First-principles data

gas-phase formation of SiBr3N(CH3)2 and HBr from SiBr4 and HN(CH3)2 by protonolysis by r²SCAN-D4//ωB97X-D3(BJ) → heat of reaction ΔH at 298 K 4.8 kJ mol⁻¹
gas-phase formation of Ta(NH2)3Cl2 and HCl from Ta(NH2)2Cl3 and NH3 by protonolysis by ωB97M-V//ωB97X-D3(BJ) (remark: this method missed its lab check on transition metals' reaction enthalpies) → heat of reaction ΔH at 298 K 53.6 kJ mol⁻¹, free enthalpy of reaction Δ_rG at 100 °C and 1 bar 55.7 kJ mol⁻¹, free enthalpy of reaction Δ_rG at 200 °C and 1 bar 55.8 kJ mol⁻¹, free enthalpy of reaction Δ_rG at 300 °C and 1 bar 55.8 kJ mol⁻¹, free enthalpy of reaction Δ_rG at 400 °C and 1 bar 55.5 kJ mol⁻¹
gas-phase reaction between ScBr3 and CH3 yielding ScBr2 and CH3Br by abstraction by r²SCAN-D4//ωB97X-D3(BJ) (remark: the same calculation in ωB97M-V missed its lab check on transition metals' reaction enthalpies) → heat of reaction ΔH at 298 K 172.1 kJ mol⁻¹
gas-phase protolysis Ti(NH2)2CpCl + NH3 → Ti(NH2)3Cp + HCl by PW6B95-D3(BJ)//ωB97X-D3(BJ) (remark: the same calculation in ωB97M-V missed its lab check on transition metals' reaction enthalpies) → heat of reaction ΔH at 298 K 102.8 kJ mol⁻¹
the gas-phase protolysis RuCp2 + CH3CH2OH → Ru(CH3CH2O)Cp + CpH by PBE0-D3(BJ)//ωB97X-D3(BJ) (remark: the same calculation in ωB97M-V missed its lab check on transition metals' reaction enthalpies) → heat of reaction ΔH at 298 K 252.5 kJ mol⁻¹
ligand-exchange pathway from ReF6 + BH3 to ReHF5 + BH2F in the gas phase by r²SCAN-D4//ωB97X-D3(BJ) (remark: not checked against measurements; strong spin-orbit coupling is left out) → heat of reaction ΔH at 298 K -46.9 kJ mol⁻¹
gas-phase reaction Ru(cyclo[CHCHCHCHN])(EtCp) + Si(OH)3(Si(OH)3) → Ru(cyclo[CHCHCHCHN])(Si(OH)3) + Si(OH)3(cyclo[C(CH2CH3)CHCHCHCH]), second reactant: a molecular model of an oxygen vacancy, which is an Si-Si bond; surface modeled: silica by r²SCAN-D4//ωB97X-D3(BJ) (remark: not checked against measurements; the new group bends back onto the metal, which a surface may not allow) → heat of reaction ΔH at 298 K 278.9 kJ mol⁻¹
gas-phase reaction between YCl3 and CH3 yielding YCl2 and CH3Cl by abstraction by r²SCAN-D4//ωB97X-D3(BJ) (remark: the same calculation in ωB97M-V missed its lab check on transition metals' reaction enthalpies) → heat of reaction ΔH at 298 K 177.9 kJ mol⁻¹
the gas-phase abstraction IrH(CO)4 + Cl → Ir(CO)4 + HCl by PW6B95-D3(BJ)//ωB97X-D3(BJ) (remark: the same calculation in ωB97M-V missed its lab check on transition metals' reaction enthalpies; strong spin-orbit coupling is left out) → heat of reaction ΔH at 298 K -135.2 kJ mol⁻¹
gas-phase formation of V(NH2NH)Cl3 and HCl from VCl4 and N2H4 by protonolysis by CCSD(T)//ωB97X-D3(BJ) (remark: the same calculation in ωB97M-V missed its lab check on transition metals' reaction enthalpies) → heat of reaction ΔH at 298 K -32.8 kJ mol⁻¹
protolysis of Ru(Et)Cp(CO)2 with HBr in the gas phase, yielding Ru(C2H5)Br(CO)2 + CpH by ωB97M-V//ωB97X-D3(BJ) (remark: this method missed its lab check on transition metals' reaction enthalpies) → heat of reaction ΔH at 298 K 88.9 kJ mol⁻¹, free enthalpy of reaction Δ_rG at 100 °C and 1 bar 73.6 kJ mol⁻¹, free enthalpy of reaction Δ_rG at 200 °C and 1 bar 69.5 kJ mol⁻¹, free enthalpy of reaction Δ_rG at 300 °C and 1 bar 65.6 kJ mol⁻¹, free enthalpy of reaction Δ_rG at 400 °C and 1 bar 61.7 kJ mol⁻¹
gas-phase MoOF4 + (CH3)2NNH2 ⟶ MoO(CH3N(CH3)NH)F3 + HF by CCSD(T)//ωB97X-D3(BJ) (remark: the same calculation in ωB97M-V missed its lab check on transition metals' reaction enthalpies) → heat of reaction ΔH at 298 K -47.8 kJ mol⁻¹
insertion reaction SiH2I2 + SiHCl → SiH2ClSiHI2 in the gas phase by r²SCAN-D4//ωB97X-D3(BJ) → heat of reaction ΔH at 298 K -211.8 kJ mol⁻¹
the gas-phase protolysis Al(CH3)2Cl + CH3C(O)OH → Al(CH3C(O)O)(CH3)2 + HCl by r²SCAN-D4//ωB97X-D3(BJ) → heat of reaction ΔH at 298 K -48.9 kJ mol⁻¹
ligand-exchange pathway from NbF5 + BBr3 to NbBrF4 + BBr2F in the gas phase by ωB97M-V//ωB97X-D3(BJ) (remark: not checked against measurements) → heat of reaction ΔH at 298 K -37.8 kJ mol⁻¹, free enthalpy of reaction Δ_rG at 100 °C and 1 bar -44.1 kJ mol⁻¹, free enthalpy of reaction Δ_rG at 200 °C and 1 bar -45.6 kJ mol⁻¹, free enthalpy of reaction Δ_rG at 300 °C and 1 bar -47.0 kJ mol⁻¹, free enthalpy of reaction Δ_rG at 400 °C and 1 bar -48.4 kJ mol⁻¹
gas-phase protolysis Pt(MeCp)(CH3)3 + CH3C(O)OH → Pt(CH3C(O)O)(MeCp)(CH3)2 + CH4 by r²SCAN-D4//ωB97X-D3(BJ) (remark: the same calculation in ωB97M-V missed its lab check on transition metals' reaction enthalpies) → heat of reaction ΔH at 298 K -31.9 kJ mol⁻¹